DFT results

We ran B3LYP-D4/C-PCM on the intermediate in the aqueous oxidation of the Si-H bond of SiH3-H by H2O2 with NH3 (3 further explicit waters, etchant at 1 mol/L, its parts already together, multistep oxidation; at this point: adduct) and found that its Si–H_LG distance (LG: leaving group) is 1.496 Å, its new-bond length d(Si–O) is 2.049 Å and its angle between the newly bound group and the leaving group at the reaction center is 78 deg. We ran B3LYP-D4/C-PCM on the transition state in the aqueous oxidation of the Si-H bond of SiH(SiH3)2-H (a cluster model of silicon) by H2O2 (no further explicit waters, etchant at 1 mol/L, one-step oxidation; at this point: Si-O forms, H-O forms, Si-H breaks and O-O breaks) and found that its Si–H_LG distance (LG: leaving group) is 1.524 Å, its absolute value of the imaginary frequency is 462 cm⁻¹, its incipient Si–O bond length is 2.029 Å and its angle of the bond being formed to the leaving-group bond is 62 deg. When the third transition state in the aqueous cleavage of the Si-H bond of SiH(GeH3)2-H (a cluster model of SiGe) by water (helped by NH3) (3 further explicit waters, etchant at 1 mol/L, associative path; at this point: H transfer) is calculated with B3LYP-D4/C-PCM, the Si–H_LG distance (LG: leaving group) is 5.224 Å and the absolute value of the imaginary frequency is 1200 cm⁻¹. When the second intermediate in the aqueous cleavage of the Si-H bond of Si(SiH3)F2-H (a cluster model of silicon) by acid hydrolysis with H3O⁺ (3 further explicit waters, etchant at 1 mol/L, associative path; at this point: adduct) is calculated with B3LYP-D4/C-PCM, the Si–H_LG distance (LG: leaving group) is 1.480 Å, the new-bond length d(Si–O) is 1.716 Å and the angle between the newly bound group and the leaving group at the reaction center is 116 deg. When gas-phase ligand exchange between SiH2I2 and SiCl4 to form SiHClI2 and SiHCl3 is calculated with ωB97X-D3(BJ), the R_Si–H (reacting bond in reactant 1) is 1.48 Å, the Mayer bond order (MBO) of the reactive Si–H bond in the first reactant is 0.94, the Hirshfeld charge of Si in the first reactant is 0.24 e, the length of the reacting Si–Cl bond in the second reactant is 2.02 Å, the MBO of the reacting Si–Cl bond in reactant 2 is 1.25 and the silicon partial charge in reactant 2 (Hirshfeld scheme) is 0.34 e. We ran B3LYP-D4/C-PCM on the second transition state in the aqueous oxidation of the Si-H bond of SiH2(GeH3)-H (a cluster model of SiGe) by H2O2 with HF (3 further explicit waters, etchant at 1 mol/L, its parts already together, multistep oxidation; at this point: H-O forms, Si-H breaks and O-O breaks) and found that its Si–H_LG distance (LG: leaving group) is 1.543 Å and its absolute value of the imaginary frequency is 554 cm⁻¹. We ran B3LYP-D4/C-PCM on the first transition state in the aqueous cleavage of the Si-H bond of Si(OH)-H on an edge of a ten-atom cage cut from silicon and capped with H, as on a (100) face (a cluster model of silicon) by water (helped by NH3) (3 further explicit waters, etchant at 1 mol/L, associative path; at this point: Si-O forms and H transfer) and found that its Si–H_LG distance (LG: leaving group) is 1.497 Å, its absolute value of the imaginary frequency is 826 cm⁻¹, its incipient Si–O bond length is 1.906 Å and its angle of the bond being formed to the leaving-group bond is 85 deg. We ran ωB97X-D3(BJ) on the transition state of the gas-phase insertion SiH(N(CH3)2)3 + SiCl2 → CH3N(CH3)Si(N(CH3)2)(SiHCl2)N(CH3)CH3 (singlet pathway) and found that its length of the breaking Si–H bond is 1.79 Å, its MBO(Si–H) for the breaking bond is 0.32, its forming-bond distance r(Si–Si) is 2.48 Å, its Mayer bond order of the forming Si-Si bond is 0.60, its d(Si–H) of the forming bond is 1.62 Å and its Mayer's bond order for the nascent silicon-hydrogen bond is 0.57. When the second transition state in the aqueous cleavage of the Si-H bond of SiH(GeH3)(OH)-H (a cluster model of SiGe) by OH⁻ (3 further explicit waters, etchant at 1 mol/L, associative path; at this point: Si-H breaks) is calculated with B3LYP-D4/C-PCM, the Si–H_LG distance (LG: leaving group) is 2.265 Å and the absolute value of the imaginary frequency is 221 cm⁻¹.